PbPdTe (P213)
functional: r²SCAN+rVV10
heat of formation: -0.39 eV atom⁻¹

ZrNBr (zirconium nitride bromide) (Pmmn)
functional: r²SCAN
heat of formation: -1.89 eV atom⁻¹

Bi4Re2O13 (P2_1)
functional: vdW-DF-cx
heat of formation: -1.50 eV atom⁻¹

CuScS2 (P3m1)
functional: r²SCAN+rVV10
heat of formation: -1.50 eV atom⁻¹

LiCdInS2 (R3m)
functional: r²SCAN
heat of formation: -0.91 eV atom⁻¹

TiNb2MoN4 (R3m)
functional: r²SCAN
heat of formation: -1.20 eV atom⁻¹

Ca2NiRhH6 (Fm-3m)
functional: r²SCAN
heat of formation: -0.59 eV atom⁻¹

Sc2CS (P6_3/mmc)
functional: r²SCAN
heat of formation: -1.54 eV atom⁻¹

KBe2H2F3 (P31m)
functional: r²SCAN+rVV10
heat of formation: -2.13 eV atom⁻¹

MgMn2Sb2 (P-3m1)
functional: r²SCAN
heat of formation: -0.26 eV atom⁻¹

LiW3O9 (P4/mmm)
functional: r²SCAN
heat of formation: -2.27 eV atom⁻¹

PtBr2F2 (Cmmm)
functional: r²SCAN+rVV10
heat of formation: -0.95 eV atom⁻¹